DFT results

Compound, Symmetry, Case, Method, Remark, Result
quartz (silicon(IV) oxide), P3221, "substitutional Al impurity at the Si site (Al_Si), charge +1, spin 1, about C2 symmetry, nucleus: Si with 4 O at 1.60 to 1.61 Å, 3.73 Å from the atom with the most spin, mean of 2 alike", HSE06, "HSE06, which gave the structure, may spread the hole too far; the isotropic part lacks core polarization", smallest-magnitude principal value of the ²⁹Si hyperfine tensor 1.41 MHz; median-magnitude eigenvalue of A(²⁹Si) 2.13 MHz; largest-magnitude principal value of the ²⁹Si hyperfine tensor 2.29 MHz
rutile germanium(IV) oxide, P42/mnm, "substitutional Sb impurity at the Ge site (Sb_Ge), +1 charge state, 1 × 10²⁰ defects per cm³, at 300 K within the relaxation time approximation, excluding scattering by free carriers", HSE06 (partly with r2SCAN force constants) + T-matrix and Boltzmann transport, the same calculation in r2SCAN missed its lab check on dopants that give free carriers; the defect's scattering is probably a little low, frequency below which phonons contribute 50% of κL 3.9 THz; Λph at 50% cumulative κph 70 nm
gaseous CF2I2⁻, -, "doublet, anion of: difluorodiiodomethane", ωB97X-D3(BJ), -, C–F interatomic distance (central atom to ligand) 1.338 Å; distance from the C centre to the nearest ligand I atom 2.462 Å; longest C(center)–I(ligand) distance 2.479 Å; F–C–F interatomic angle 105 degrees; F–C–I angle 106 degrees; I–C–I interatomic angle 126 degrees
SiOC(CH3)(CHC(CH3)(O)) adsorbed on Si-terminated MnP-type RhSi(011) (axes b < a < c), -, -, r2SCAN+rVV10//rev-vdW-DF2, the same calculation in rev-vdW-DF2 missed its lab check, "energy of formation from CH4(g), H2O(g), SiH4(g) and H2(g) 3.49 eV"
amorphous InGaZnO4 with a low mass density of 5.24 g cm⁻³, -, "O atom (bonded to 2 In, 1 Ga and 1 Zn; 3.73 Å from the defect) at an O vacancy holding two H (charge +2; as one H on metal and a hydroxyl; the missing O was bonded to 2 Ga and 2 Zn; nearest metals Ga at 1.8 Å, Ga at 1.9 Å, Zn at 2.6 Å, Zn at 3.4 Å and Zn at 3.6 Å)", HSE06 on r2SCAN geometries, such values missed their lab check; a learned potential made the glass; includes a lasting rearrangement of the glass, ¹⁷O QCC (C_Q) -2.11 MHz
TiN, Fm-3m, "in uniaxial strain normal to (111), lateral lattice held", r2SCAN, -, relative change in volume ΔV/V0 under 1.2% tensile strain 1.2 %; relative change in volume ΔV/V0 under 3% tensile strain 3.0 %; relative change in volume ΔV/V0 under 6% tensile strain 6.0 %; relative change in volume ΔV/V0 under 9% tensile strain 9.0 %; relative change in volume ΔV/V0 under 12% tensile strain 12.0 %
monoclinic HfO2(-111) hydroxylated to 2.3 bridged and 2.3 terminal OH groups/nm², -, "O atom (bonded to C and Si) of intact adsorbed SiPh(OMe)3, adsorbate coverage of 0.76 per nm²", r2SCAN on r2SCAN+rVV10 geometries, -, "O Bader charge (ground state) -1.38 e; net Bader charge of the core-ionized oxygen atom, core-hole charge included -0.78 e; change in adsorbate Bader electron population from the ground state to the core-hole state (overestimates electron transfer) 0.13"
free pair of neutral calcium and tantalum atoms, -, "lowest state found, E(AB) − E(A) − E(B)", scalar-relativistic Hartree-Fock, not checked against measurements, interaction energy at a separation of 0.7 Å 618.6 eV; interaction energy at a separation of 0.8 Å 373.9 eV; interaction energy at a separation of 0.9 Å 232.5 eV
gaseous Sn(acac), -, name: (acetylacetonato)tin, binary-encounter-Bethe (BEB) theory on Hartree-Fock orbitals with an ωB97M-V threshold, not checked against measurements, peak value of the total electron ionisation cross-section Q_ion 17.8 Å²; electron energy at which the ionization cross section peaks 72 eV
gas-phase dissociation SnMeF → SnMe + F, -, -, PBE0-D3(BJ)//ωB97X-D3(BJ), not checked against measurements, bond dissociation energy D_0 4.96 eV
Ru adatom on the Al-terminated (100) surface of CsCl-type RuAl, -, "bulk-truncated surface, most stable termination", RPBE + transition-state theory with r2SCAN vibrations, the same calculation in r2SCAN missed its lab check on pure metals' adatoms; uses lower magnetic states in which it wasn't relaxed, "log10 of the defect diffusion coefficient in cm²/s at 300 °C -15.3; log10 of the mass-transfer surface diffusivity δs·Ds in cm^3/s at 100 °C, stoichiometric composition -47.2; log10 of the mass-transfer surface diffusivity δs·Ds in cm^3/s at 300 °C, stoichiometric composition -34.1; log10 of the mass-transfer surface diffusivity δs·Ds in cm^3/s at 400 °C, stoichiometric composition -30.5"
H atom loss from gas-phase BH2I⁻ to give BHI⁻, -, -, ωB97M-V//ωB97X-D3(BJ), not checked against measurements, ΔE_diss(0 K) 3.74 eV
"CoSi2(111), Si-terminated: cyclo[C(CHCH3)CHCHCHCH]* → CH3CHC(CH)CHCHCH*", -, -, rev-vdW-DF2, -, transition-state C–C bond length for the bond being broken 2.21 Å; modulus of the imaginary harmonic frequency of the transition structure on a rigid slab 267 cm^-1; net Bader charge of the adsorbate at the transition state -1.62 e; ZPE correction to the forward barrier -0.08 eV
interstitial C near the interfaces of SiO2 on 4H-SiC(0001) and (000-1), -, "1.0 Å into the amorphous SiO2 from interface 1, the Si face, (0001), of 4H-SiC against SiO2, bonded to 1 H + 1 O + 1 Si at charge +2, bonded to 1 O + 3 Si at charge -2, Fermi level at the VBM of 4H-SiC, against graphite", HSE06, one site in one model; the defect moves or rebonds away from this site; not checked against measurements, formation energy (q = +2) 2.51 eV; formation energy (q = +1) 3.12 eV; formation energy (q = 0) 3.00 eV
"freestanding ZrO2 membrane with (110) faces and 2 cation layers, derived from the tetragonal P42/nmc polymorph", -, "indexed with a = 3.6 Å, b = 3.6 Å, c = 5.2 Å, slab cell relaxed in plane at fixed symmetry, per-area values normalized to the as-cut area, no adsorbates", r2SCAN+rVV10, "this method missed its lab check; the film left that phase as it relaxed, and what it became depends on the search", "cation layer 1–2 spacing change vs. bulk (layer 1 at surface, avg. of both sides) 7.0 %"
B2 RuGa, Pm-3m, -, r2SCAN+SOC + Boltzmann transport, the same calculation in r2SCAN missed its lab check, phonon contribution to the electrical resistivity at 295 K 10.6 μΩ-cm; phonon contribution to the electrical resistivity at 373 K 13.6 μΩ-cm; phonon contribution to the electrical resistivity at 673 K 24.5 μΩ-cm
gaseous InH3(NCMe), -, name: (acetonitrile)trihydridoindium, ωB97M-V without VV10//ωB97X-D3(BJ), -, μ 7.33 D
CH4/IrAl(110) with mixed Al/Ir termination, -, -, rev-vdW-DF2, -, change in zero-point energy upon adsorption 0.02 eV; q_ads (Bader) -0.02 e; adsorption-induced work function change at a coverage of one adsorbate per 1.02 nm² -0.06 eV; highest-frequency harmonic mode of the adsorbate 3055 cm^-1
amorphous InGaZnO_x (In/Ga/Zn molar ratio 2/1/1), -, "O atom (bonded to 2 In and 1 Zn at 1.90 to 2.13 Å), defect-free quenched configuration #3", LAK on r2SCAN geometries, such values missed their lab check; a learned potential made the glass, ¹⁷O QCC (C_Q) 5.07 MHz
free pair of neutral argon and copper atoms, -, "lowest-lying state found, classical elastic scattering, repulsive part of the interaction, vs. relative kinetic energy", scalar-relativistic PBE0, not checked against measurements, cross section for momentum transfer at an energy of 100 eV 3.15 Å²; cross section for momentum transfer at an energy of 300 eV 1.85 Å²; cross section for momentum transfer at an energy of 1000 eV 0.987 Å²; cross section for momentum transfer at an energy of 3000 eV 0.476 Å²
free pair of neutral gallium and indium atoms, -, "lowest-lying state found, classical elastic scattering, repulsive part of the interaction, vs. relative kinetic energy", scalar-relativistic CCSD(T), not checked against measurements, cross section for momentum transfer at an energy of 100 eV 4.47 Å²; cross section for momentum transfer at an energy of 300 eV 2.89 Å²
"aqueous Si–N hydrolysis (cluster: Si(CH3)(OH)2-NHSiH3, model for: SiCN, reagent: H2O, assisting species: H3PO4)", -, "associative pathway, 3 additional explicit waters, etchant concentration 1 mol/L", PBE0-D3(BJ)/SMD//B3LYP-D4, this method missed its lab check; the change with temperature is unreliable; ωB97M-V's Si-N barriers are far below those from measured etch rates, lg(k/s⁻¹) per bond from Eyring theory at 80 °C and c(etchant) = 1 mol/L 4.5; lg(k/s⁻¹) per bond from Eyring theory at 160 °C and c(etchant) = 1 mol/L 3.9
amorphous In-Ga mixed oxide with a molar In-to-Ga ratio of 1:5, -, "O atom (bonded to 1 In and 2 Ga; 2.95 Å from the defect) (the lower in coupling of 2 such) at an O vacancy holding two H (charge 0; as two H on metals; the missing O was bonded to 3 Ga; nearest metals Ga at 2.0 Å, Ga at 2.0 Å, Ga at 2.5 Å, Ga at 3.2 Å and Ga at 3.6 Å)", r2SCAN, "such values missed their lab check; a learned potential made the glass; the sign means little, as η is near 1", ¹⁷O QCC (C_Q) 4.27 MHz; ηQ 0.95
P on Se's site beside a vacancy of Se in the same plane in free-standing monolayer 2H-WSe2, -, -, r2SCAN+rVV10, -, lowest-energy charge state for a mid-gap Fermi level -1 e
the aqueous cleavage of the Si-N bond of Si(OH)3-NHSi(CH3)3 (a cluster model of SiCN) by F⁻, -, "3 further explicit waters, etchant at 1 mol/L, associative path", r2SCAN-D4/SMD//B3LYP-D4, this method missed its lab check; ωB97M-V's Si-N barriers are far below those from measured etch rates, "overall free-energy barrier ΔG‡ (25 °C, largest climb from the reactants or any earlier minimum) 53.1 kJ mol⁻¹; lg(k/s⁻¹) per bond from Eyring theory at 25 °C and c(etchant) = 1 mol/L 3.5"
Hf substituting for In near the a-Al2O3/a-In3GaZn2O8 interface, -, 2.4 Å into the a-In3GaZn2O8 from interface 1, r2SCAN, one site in one model; shallow levels aren't counted, Fermi-level-independent charge state in the band gap of amorphous In3GaZn2O8 1 e
gas-phase dissociation SiH2MeCl → SiH2Me + Cl, -, -, CCSD(T)//ωB97X-D3(BJ), not checked against measurements, bond dissociation energy D_0 4.77 eV
elemental ruthenium, P63/mmc, "free-standing wire, 0.44 nm across and running along [2-1-10],, 3 atoms per unit cell", RPBE on rescaled r2SCAN geometries, this method missed its lab check on elements' work functions, workfunction ϕ 4.15 eV
gas-phase dissociative electron attachment e⁻ + SeMe(SMe) → SeMe + SMe⁻, -, -, ωB97M-V//ωB97X-D3(BJ), not checked against measurements, thermodynamic threshold energy at 0 K 0.54 eV
amorphous Al2O3 with 7.2 OH per nm², -, "reaction [C6H13S]* + Mo(CO)6 → [C6H13S]Mo(CO)5* + CO at a full inhibitor layer of hexanethiol (bound by HexSH + OH* → C6H13S* + H2O; 4.5 per nm²), 1.11 nm² cell, gas at 10 Pa", transition-state theory on r2SCAN+rVV10, "not checked against measurements; from a constrained structure, not a true saddle; one patch of a glass that a learned potential made; the slab has a lower form; with estimated vibrations", "kB T² d ln k/dT for the reaction from the adsorbed state at 250 °C 2.90 eV; log10(A / s⁻¹) for the reaction from the adsorbed state at 250 °C 12.3; log10 k_fwd (k_fwd in s⁻¹, adsorbed reactant) at 250 °C -15.7; log10 of the backward rate constant (s⁻¹) at 250 °C 1.0; log10 of the probability of reaction per gas-surface collision at 250 °C -28.9"
gas-phase DEA process e⁻ + Zn(O2CH) → Zn + O2CH⁻, -, -, PBE0-D3(BJ)//ωB97X-D3(BJ), not checked against measurements, thermodynamic threshold energy at 0 K -1.25 eV
tetragonal P4mm BaTiO3(001) slab between two TiN(001) contacts held at the same potential, -, "17 cation planes thick, ending in TiO2, rock-salt TiN strained to fit the film, abrupt single-domain model", r2SCAN+rVV10, "this method missed its lab check; the electrode is strained by up to 6.1%; carriers spilled into the film in r2SCAN+rVV10, so barriers and fields reflect a pinned band edge, not the interface; includes any change in the interface's bonding", "ΔφBn on switching P from pointing toward the electrode to pointing away from it 0.18 eV; electron barrier change ΔΦn upon switching, scaled to the thick-film limit (polarization away from the electrode minus toward it) 0.23 eV; λ_eff 0.029 Å"